Computed values

Task: estimate the r2SCAN result for Y2NiCu (P21/m).
Answer: DOS at EF 0.61 per eV per atom

Q: What does r2SCAN+rVV10 shifted to the HSE06 gap give for Na₂TaNbTe₄ (No. 187)?
A: The RI (long-wavelength limit) is 3.65, the electronic part of the relative permittivity (εel) is 13.3, the refractive index n (λ = 589 nm) is 3.20, the static electronic birefringence is 0.842, the optical anisotropy Δn (589 nm) is 0.278 and the threshold energy for direct absorption of 1 per micrometer is 1.09 eV.

Task: estimate the r2SCAN result for HoNiGa₂ (No. 63).
Answer: C11 191 GPa, C12 79.0 GPa, C13 104 GPa, C22 149 GPa, C23 47.0 GPa and C33 175 GPa

Task: estimate the r2SCAN+U+rVV10 result for WF5 (C2/c).
Answer: valence band effective density of states Nv at 300 K 8.2e+20 per cm³ and separation of the two highest valence bands in the VBM spin channel 0.01 eV

Task: estimate the r2SCAN result for BaPtGe (Pnma).
Answer: E_form -0.91 eV/atom

Q: What does r2SCAN+rVV10 give for K₂LiCu₂Cl₆ (No. 12)?
A: The Cu atomic magnetic moment μ(Cu) is 0.33 μ_B.

Task: estimate the r2SCAN result for Ru₂Si (No. 12).
Answer: average volume of ruthenium atoms by Bader partitioning 14.7 Å3 and average volume of silicon atoms by Bader partitioning 9.4 Å3

Q: What does r2SCAN+rVV10 give for CsLuMnS₃ (No. 63)?
A: The cell volume per atom is 26.2 Å³/atom.

Task: estimate the r2SCAN result for LaTiAs (No. 129).
Answer: DOS at EF 0.48 per eV per atom

Q: What does r2SCAN+rVV10 give for TlCmS₂ (No. 166)?
A: The separation of the two highest valence bands in the VBM spin channel is 0.74 eV.

Q: What does r2SCAN give for LaZnAl₁₁O₁₉ (No. 186)?
A: The energy separation between the two highest valence bands is 0.00 eV.

Task: estimate the r2SCAN result for Rb₅Hg₂F₁₂ (No. 12).
Answer: average Rb Bader charge 0.92 e, average Hg Bader charge 1.42 e and average F Bader charge -0.62 e

Q: What does r2SCAN give for Sc4AgGa3 (P4/mmm)?
A: The average volume of scandium atoms by Bader partitioning is 12.2 Å3, the average volume of silver atoms by Bader partitioning is 25.6 Å3 and the average volume of gallium atoms by Bader partitioning is 25.9 Å3.

Q: What does r2SCAN+rVV10 shifted to the HSE06 gap give for Cs₂BeSiS₄ (No. 70)?
A: The threshold energy for direct absorption of 1 per micrometer is 4.93 eV, the computed E_onset − Eg is 0.51 eV, the threshold energy for direct absorption of 10 per micrometer is 5.44 eV, the α_dir(589 nm) is 0.00 per μm and the ideal solar conversion efficiency of a 0.5 micron thick PV cell without phonon-assisted absorption is 0.0 %.

Q: What does r2SCAN give for Hf2Ir5Ga (Pbam)?
A: The electron occupation of the 5d subshell per hafnium atom is 3.0, the hafnium 5d band centre (filled states only, Fermi level at zero) is -3.69 eV, the electron occupation of the 5d subshell per iridium atom is 7.9, the iridium 5d band centre (filled states only, Fermi level at zero) is -3.18 eV, the electron occupation of the 4s subshell per gallium atom is 1.1 and the gallium 4s band centre (filled states only, Fermi level at zero) is -7.78 eV.

Q: What does r2SCAN give for CaNi₅Cu₇ (No. 44)?
A: The electron occupation of the 3d subshell per nickel atom is 9.0, the nickel 3d band centre (filled states only, Fermi level at zero) is -1.68 eV, the electron occupation of the 3d subshell per copper atom is 9.8 and the copper 3d band centre (filled states only, Fermi level at zero) is -2.93 eV.